Simulation summary

According to DLPNO-CCSD(T)/CBS//B3LYP-D4 plus ωB97M-V/SMD solvation, the aqueous cleavage of the Si-P bond of SiH2(OH)-PH2 (a cluster model of phosphorus-doped silicon) by water (helped by NH3) (3 further explicit waters, etchant at 1 mol/L, associative path) (remark: this method missed its lab check; the change with temperature is unreliable) has a log₁₀(k_TST/s⁻¹) per bond (80 °C, [etchant] = 1 M) of 2.4.

At the LC-ωPBE-D3(BJ)/SMD//B3LYP-D4 level, wet-etch acid hydrolysis of the Si-C bond of SiF₃-CH₂F by H₃O⁺ in water (cluster model of a low-κ film as made or after plasma) (1 M etchant, 3 more waters treated explicitly, associative channel) (remark: this method missed its lab check; the change with temperature is unreliable; probably too high, as the hydronium must stay beside the bond) shows a log₁₀(k_TST/s⁻¹) per bond (80 °C, [etchant] = 1 M) of -14.0 and a log₁₀(k_TST/s⁻¹) per bond (160 °C, [etchant] = 1 M) of -11.0.

At the r2SCAN-D4/SMD//B3LYP-D4 level, the aqueous cleavage of the In-O bond of In(OH)2(H2O)-OSi(OH)3 (a cluster model of a silicate of In) by H3PO4 (3 further explicit waters, etchant at 1 mol/L, a path on which the metal first binds the new group) (remark: this method missed its lab check; the change with temperature is unreliable; the metal has fewer neighbors than in many solids, so may react far more easily than its film; the metal may hold too few waters; ωB97M-V's barriers on metals are below measured ones; forms with a further bridge, which can be much lower, were left out) shows a log₁₀(k_TST/s⁻¹) per bond (80 °C, [etchant] = 1 M) of 5.9 and a log₁₀(k_TST/s⁻¹) per bond (160 °C, [etchant] = 1 M) of 7.4.

According to LC-ωPBE-D3(BJ)/SMD//B3LYP-D4, the aqueous reaction SnF₃-NHSn(OH)₃ + F⁻ (Sn–N cleavage, cluster model of an oxidized Sn nitride surface) (extra explicit waters: 3, etchant: 1 M, path: new group binds to the metal first) (remark: this method missed its lab check; the change with temperature is unreliable; a lower path may exist; the metal has fewer neighbors than in many solids, so may react far more easily than its film; the metal may hold too few waters; ωB97M-V's barriers on metals are below measured ones; forms with a further bridge, which can be much lower, were left out) has a log₁₀(k_TST/s⁻¹) per bond (80 °C, [etchant] = 1 M) of -4.0.